{"formula": "NiAl", "sg": "Pm-3m", "case": "step along [1-11] on the (110) surface, unreconstructed, one layer high, from the vicinal (5 4 -1) surface with terraces 10.5 Å wide", "xc": "LDA on rescaled PBEsol geometries", "remark": "the same calculation in r2SCAN+rVV10 missed its lab check", "E_step per period along the step [meV]": 712, "step line energy [meV/Å]": 144.9}
{"formula": "hexagonal ruthenium (Ru)", "sg": "P6_3/mmc, no. 194", "case": "step running along [-12-10] that results from misorientation towards (0001) on the (10-11) surface, unreconstructed, terrace ending in a close pair of planes, one layer high, from the vicinal (30-34) surface with terraces 15.6 Å wide, second lowest-energy edge termination in PBEsol, whose least coordinated atom is Ru with 7 neighbours", "xc": "LDA on rescaled PBEsol geometries", "remark": "the same calculation in r2SCAN+rVV10 missed its lab check; depends on the convention for the terraces' area, here their perpendicular projection", "E_step per period along the step [meV]": 495, "step line energy [meV/Å]": 185.1}
{"formula": "Cu", "sg": "Fm-3m", "case": "B step (close-packed, with a triangular microfacet) on the (111) surface, unreconstructed, one layer high, from the vicinal (775) surface with terraces 13.8 Å wide", "xc": "PBEsol", "remark": "the same calculation in r2SCAN+rVV10 missed its lab check", "E_step per period along the step [meV]": 298, "step line energy [meV/Å]": 118.2}
{"formula": "CoSi2", "case": "open step along [11-2] on the (111) surface, fluorite structure, unreconstructed, terrace ending in a whole Si-Co-Si layer, one layer high, from the vicinal (153) surface with terraces 5.6 Å wide, lowest-energy edge termination in PBEsol at midway chemical potentials, whose least coordinated atom is Si with 5 neighbours, with 1 more Si atom per period than the crystal and its terraces would have", "xc": "RPBE on rescaled PBEsol geometries", "remark": "the same calculation in r2SCAN+rVV10 missed its lab check", "step-edge formation energy per repeat (Δμ at the centre of the window between the elemental limits) [meV]": 1265, "E_step per unit length (μ midway between the pure-element limits) [meV/Å]": 191.8, "step energy per repeat unit under Co-rich conditions (Δμ_Co = 0 relative to elemental Co) [meV]": 1583, "step energy per repeat unit under Si-rich conditions (Δμ_Si = 0 relative to elemental Si) [meV]": 947}